First-principles data

gaseous SnH2Me2⁻, doublet, anion of: dihydridodimethyltin by ωB97X-D3(BJ) (remark: the ion is at best metastable) → Hirshfeld charge q(Sn) -0.01 e, lowest Hirshfeld charge q(H) of any H atom bonded only to the central Sn -0.20 e, max. Hirshfeld charge per terminal H on central Sn -0.17 e, least positive Hirshfeld charge on one methyl ligand -0.34 e, maximum Hirshfeld charge on a single methyl ligand -0.29 e, Hirshfeld Nα − Nβ for the Sn atom 0.52
gaseous SnOBr, name: bromooxotin by ωB97X-D3(BJ) → Hirshfeld charge q(Sn) 0.47 e, Hirshfeld charge q(O) -0.27 e, Hirshfeld charge q(Br) -0.20 e, Hirshfeld Nα − Nβ for the Sn atom 0.02, Hirshfeld Nα − Nβ for the O atom 0.93, Hirshfeld Nα − Nβ for the Br atom 0.06
gaseous SnBr3I, name: tribromoiodotin by ωB97X-D3(BJ) → Hirshfeld charge q(Sn) 0.40 e, net charge on each Br atom from Hirshfeld population analysis -0.12 e, Hirshfeld charge q(I) -0.04 e
gaseous SnMe(SiH3)⁺, doublet, rearranged, cation of: methyl(silyl)tin by ωB97X-D3(BJ) → Hirshfeld charge q(Sn) 0.63 e, Hirshfeld Nα − Nβ for the Sn atom 0.91
gaseous Sn(SH), name: (sulfanyl)tin by ωB97X-D3(BJ) → Hirshfeld charge q(Sn) 0.17 e, Hirshfeld partial charge of the hydrosulfido ligand -0.17 e, Hirshfeld Nα − Nβ for the Sn atom 0.92, Hirshfeld spin population on the sulfanyl ligand 0.08
gaseous SnMeF⁺, doublet, cation of: fluoro(methyl)tin by ωB97X-D3(BJ) → Hirshfeld charge q(Sn) 0.97 e, Hirshfeld charge of the methyl ligand 0.26 e, Hirshfeld charge q(F) -0.24 e, Hirshfeld Nα − Nβ for the Sn atom 0.42, Hirshfeld spin population ρs(CH₃) 0.53, Hirshfeld Nα − Nβ for the F atom 0.04
gaseous SnCl2(OH), name: dichloro(hydroxo)tin by ωB97X-D3(BJ) → Hirshfeld charge q(Sn) 0.56 e, algebraically smallest Hirshfeld charge of an individual chlorine atom -0.20 e, highest Hirshfeld charge on any Cl atom -0.17 e, net Hirshfeld charge of the hydroxide ligand -0.19 e, Hirshfeld Nα − Nβ for the Sn atom 0.58, minimum Hirshfeld atomic spin population ρs(Cl) 0.14
gaseous SnMe2(tBu)⁺, singlet, cation of: (tert-butyl)dimethyltin by ωB97X-D3(BJ) → Hirshfeld charge q(Sn) 0.79 e, stockholder (Hirshfeld) charge on each methyl ligand 0.03 e, net Hirshfeld charge on the tert-butyl fragment 0.15 e